Calculated properties

formula, symmetry, theory, magnetization M [μ_B/atom]
CaY2Te2Se2, P2/m, HSEsol, 0.00
Na2WTcO6, R3, r2SCAN+rVV10, 0.00
CuVBr3, Cmcm, r2SCAN+U+rVV10, 0.00
KCrF5, Immm, r2SCAN+U, 0.00
Tl2CaO2, R-3m, DFT (r2SCAN), 0.00
TiMnSb4, I422, DFT (r2SCAN), 0.52
AgBr2, I-4, HSEsol, 0.00
K2ScH4, I4/mmm, DFT (r2SCAN), 0.00
LiNbO3, Cmme, DFT (r2SCAN), 0.00
Li2TiGeO5, Pmn21, DFT (r2SCAN), 0.00
CuTaF6, Fm-3m, DFT (r2SCAN), 0.00
Ca2MnPdSi, Cmcm, DFT (r2SCAN), 0.00
Fe3CoRh2Si2, P-4m2, DFT (r2SCAN), 1.38
ottemannite (ditin trisulfide), Pnma, DFT (r2SCAN), 0.00
CaCO2(SO4), C2, DFT (r2SCAN), 0.00
Fe2AlO4, Imma, r2SCAN+U, 0.00
CsAgCl2, Fddd, DFT (PBE), 0.00
Ti2Cd, I4/mmm, DFT (PBE), 0.00
double perovskite Sr2GdRuO6, -, DFT (r2SCAN), 0.00
Cs2BaF4, Pnma, r2SCAN+rVV10, 0.00
Sr2SbI, I4_1/amd, r2SCAN+rVV10, 0.00
lithium rhenate(VII), R-3, r2SCAN+rVV10, 0.00
BaMg2Sn2, P4/nmm, DFT (r2SCAN), 0.00
silver bismuthate, R-3, r2SCAN+rVV10, 0.00